DFT (r2SCAN) gives monoclinic (P21/c) Hf0.5Zr0.5O2 with Er on 6.25% of the cation sites and compensating vacancies on 1.56% of the O sites (clamped to the polar phase's (001) plane at +2% biaxial strain, in its own lowest orientation, one quasi-random Hf15Zr15Er2O63 cell) (remark: not checked against measurements) an energy relative to the polar Pca21 film of -79.0 meV per formula unit.

DFT (PBEsol) gives Hf$_{0.5}$Zr$_{0.5}$O$_{2}$ + 3.12 at.% Be (cation basis), orthorhombic Pbca, antipolar, with 1.56% of O sites empty to balance the dopant charge (clamped to the polar phase's (111) plane at 0% biaxial strain, in its own lowest orientation, one quasi-random Zr16Hf15BeO63 cell) (remark: not checked against measurements) an energy relative to the polar Pca21 film of -3.5 meV per formula unit.

DFT (PBEsol) gives polar o-HfO$_{2}$ with 6.25% of the cations replaced by Er and 1.56% of the O sites left vacant as compensation (clamped to the polar phase's (111) plane at +2% biaxial strain, in its own lowest orientation, one quasi-random Hf30Er2O63 cell) (remark: not checked against measurements) an energy relative to the polar Pca21 film of 0.0 meV per formula unit.

r2SCAN+rVV10 gives polar orthorhombic (Pca21) Hf0.5Zr0.5O2 with Mg on 3.12% of the cation sites and compensating vacancies on 1.56% of the O sites (clamped to the polar phase's (001) plane at +3% biaxial strain, in its own lowest orientation, one quasi-random Zr16Hf15MgO63 cell) (remark: not checked against measurements) an energy relative to the polar Pca21 film of -24.5 meV per formula unit.

r2SCAN+rVV10 gives the antipolar o-phase of ZrO$_{2}$ with space group P 2_1/b 2_1/c 2_1/a (Pbca) (clamped to the polar phase's (011) plane at 0% biaxial strain, in its own lowest orientation) (remark: not checked against measurements) an energy relative to the polar Pca21 film of -13.4 meV per formula unit.

DFT (PBEsol) gives Ga-substituted m-phase Hf$_{0.5}$Zr$_{0.5}$O$_{2}$ (P21/c) with a Ga cation fraction of 12.5% and a compensating O-vacancy fraction of 3.12% (clamped to the polar phase's (111) plane at +2% biaxial strain, in its own lowest orientation, one quasi-random Hf14Zr14Ga4O62 cell) (remark: not checked against measurements; the polar phase is strongly distorted) an energy relative to the polar Pca21 film of -4.6 meV per formula unit.

DFT (LDA) predicts that tetragonal (P42/nmc) Hf0.5Zr0.5O2 with Sn on 6.25% of the cation sites (clamped to the polar phase's (001) plane at -2% biaxial strain, in its own lowest orientation, one quasi-random Hf15Zr15Sn2O64 cell) (remark: the same calculation in r2SCAN+rVV10 missed its lab check) has an energy relative to the polar Pca21 film of 29.4 meV per formula unit.